Computed values

When Al substituting for Zn (site 1 of 2) in MgCdZn4O6 (P3) (1 in 12) is calculated with PBEsol, the substitution energy is -3.07 eV.
We ran PBEsol on substitutional Bi on the Ca site in CaCuSTe₂Y (Cmcm, no. 63) (on 1 of 6 sublattice sites) and found that its substitution energy is 4.18 eV.
We ran MACE-MPA-0 (machine-learned potential) on the neutral Co self-interstitial in Co₂LaY (Amm2, no. 38) (28 atoms per supercell, pure elements as reference) and found that its formation energy is 0.89 eV.
We ran r²SCAN on the (10-11) surface of Ca4Pt3 (R-3m) (4.1 Å film) and found that its work function is 2.19 eV.
When a neutral Rh vacancy (11-fold site) in Ga₄Rh₃ (R3̄m, no. 166) (28-atom cell, Rh-rich growth conditions) is calculated with r²SCAN, the formation energy is 1.44 eV.
We ran SOGGA on substitutional Sn on the vanadium site in trirutile O₆V₂W (on 1 of 8 sublattice sites) (remark: doubtful: it includes the strain energy of another functional's geometry) and found that its substitution energy is 2.49 eV.
When substitutional Al on the Pt site (next to 2 Co and 10 Pt) in CoPt₅ (P6̄2m, no. 189) (on 1 of 30 sublattice sites) is calculated with r²SCAN, the density of states within about 0.4 eV of the Fermi level is 0.991 states/eV per atom, the spin polarisation near the Fermi level is -32.62 % and the largest spin moment on one atom is 2.354 μB.
When substitutional P on the As site in As₃CS₃Sc₈ (R3̄m, no. 166) (on 1 of 6 sublattice sites) is calculated with PBEsol, the substitution energy is -0.44 eV.
When Al₁₀HfNi₂Sc (I4/mmm, no. 139) is calculated with r²SCAN, the formation energy is -0.49 eV/atom.
We ran optB86b-vdW on Hf2V3Rh (R-3m) (remark: doubtful: the average over energy may be far from the value at the Fermi level itself, and can even change the other way) and found that its density of states within about 0.4 eV of the Fermi level is 0.946 states/eV per atom.
When a neutral Te-on-Mn antisite defect in MnTe₂ (Cmcm, no. 63) (supercell size: 24 atoms) is calculated with r2SCAN+rVV10, the density of states within about 0.4 eV of the Fermi level is 0.321 states/eV per atom, the spin polarisation near the Fermi level is 13.80 %, the net spin moment of the cell is 3.353 μB and the largest spin moment on one atom is 3.721 μB.
We ran PBEsol on substitutional Sr on the Ca site in CaO₄Ti₂ (Cmcm, no. 63) (on 1 of 6 sublattice sites) and found that its substitution energy is 0.65 eV.
When a neutral Si-on-Pt antisite in Ca2PtSi (R3m) (28-atom cell) is calculated with r²SCAN, the mean outward shift of the defect site's first shell of neighbours is -0.021 Å and the largest shift of a host atom is 0.067 Å.
We ran HSE06 on the (110) face of ScSe₄Y₄ (I4/m, no. 87) (slab thickness = 6.2 Å) (remark: doubtful: it includes the strain energy of another functional's geometry) and found that its surface energy is 0.71 J/m2.
When a neutral Zn vacancy (9-fold site) in Au₂Ca₃Zn₉ (C2/m, no. 12) (28 atoms per supercell, pure elements as reference) is calculated with HSE06 (remark: doubtful: it includes the strain energy of another functional's geometry), the formation energy is 0.69 eV.
When a neutral N interstitial in La2Zn4InGa3 (P-4m2) (30-atom cell, from the pure elements) is calculated with HSE06 (remark: doubtful: it includes the strain energy of another functional's geometry), the formation energy is 0.79 eV.